formula  space group  theory  formation energy [eV per atom]
Fe3Co5  P4/mmm  r2SCAN  -0.14